Calculated properties

When a C atom (bonded to 3 H and N; one of 2 alike) of intact adsorbed HNMe2 on clean Mo(110) (coverage 0.89 per nm²) is calculated with r2SCAN ΔSCF on r2SCAN+rVV10 geometries (remark: its lab check passed, but had no case like this), the C 1s XPS peak position on a Fermi-referenced binding-energy scale calibrated with one measured line is 285.89 eV.
When a surface C atom (bonded to 3 H, and to C of the adsorbate; 0.4 Å above the adsorbate-free surface's top heavy atom) beside reacted HCOOH (turned into C2H5O2 (with CH3 from the slab, on Si)) on amorphous SiO2 with 2.1 OSiMe3 and 2.1 OH per nm² (coverage 0.69 per nm²) is calculated with HSE06 ΔSCF on r2SCAN+rVV10 geometries (remark: its lab check passed, but had no case like this; one small patch, and a learned potential made the glass; the surface is metastable, as it has a lower form; other products may be lower), the C 1s core-electron binding energy (CEBE) from the adsorbate-free substrate's vacuum level on a scale anchored to one measured line is 289.69 eV.
We ran r2SCAN ΔSCF on r2SCAN+rVV10 geometries on a C atom (bonded to N and 2 C; one of 2 alike) of intact adsorbed benzotriazole on amorphous HfO2 surface at a coverage of 6.7 OH per nm² (coverage 0.84 per nm²) (remark: its lab check passed, but had no case like this; one small patch, and a learned potential made the glass) and found that its C 1s core-electron binding energy (CEBE) from the adsorbate-free substrate's vacuum level on a scale anchored to one measured line is 290.64 eV.
When a C atom (in CH3In; bonded to 3 H and In) of reacted InMe3 (split into CH3In (on O) and 2 × CH3 (on Al)) on clean α-Al2O3(0001) surface (coverage 0.73 per nm²) is calculated with HSE06 ΔSCF on r2SCAN+rVV10 geometries (remark: its lab check passed, but had no case like this; other products may be lower), the C 1s core-electron binding energy (CEBE) from the adsorbate-free substrate's vacuum level on a scale anchored to one measured line is 289.27 eV.
When a C atom (bonded to 3 H and N; one of 4 alike) of intact adsorbed SiMe2(NMe2)2 on clean cubic TaN(100) in a distorted geometry (coverage 0.65 per nm²) is calculated with PBEsol ΔSCF on r2SCAN+rVV10 geometries (remark: its lab check passed, but had no case like this; the thin slab distorts; the surface is metastable, as it has a lower form; partly dissociated, with a bond stretched by over 18%; the slab is probably too thin, so it may be 0.4 eV off; the hole is probably overscreened in this small cell), the C 1s XPS peak position on a Fermi-referenced binding-energy scale calibrated with one measured line is 286.10 eV.
When a C atom (in C2H6N; bonded to 3 H and N; one of 2 alike) of the adsorbed product of the step Hf(NMe2)4 → Hf(NMe2)3* + NMe2* on clean Ru(0001) (coverage 0.99 per nm²) is calculated with r2SCAN ΔSCF on r2SCAN+rVV10 geometries (remark: its lab check passed, but had no case like this; the product may have lower forms), the C 1s XPS peak position on a Fermi-referenced binding-energy scale calibrated with one measured line is 285.28 eV.
When a C atom (in C2H5; bonded to 3 H and C) of reacted GaEt3 (split into C4H10FGa (with F from the slab, with no bond to the surface) and C2H5 (on Si)) on Si(100)-(2×1), with one F on each dimer atom (coverage 0.85 per nm²) is calculated with HSE06 ΔSCF on r2SCAN+rVV10 geometries (remark: its lab check passed, but had no case like this; other products may be lower), the C 1s core-electron binding energy (CEBE) from the adsorbate-free substrate's vacuum level on a scale anchored to one measured line is 290.57 eV.
We ran PBEsol ΔSCF on r2SCAN+rVV10 geometries on a C atom (in CO; bonded to O, and to Al of the surface) of the adsorbed product of the step Ru(dmbd)(CO)3 → Ru(dmbd)(CO)2* + CO* (dmbd = 2,3-dimethylbutadiene) on clean Al(111) (coverage 0.91 per nm²) (remark: its lab check passed, but had no case like this; the product may have lower forms) and found that its C 1s XPS peak position on a Fermi-referenced binding-energy scale calibrated with one measured line is 285.75 eV.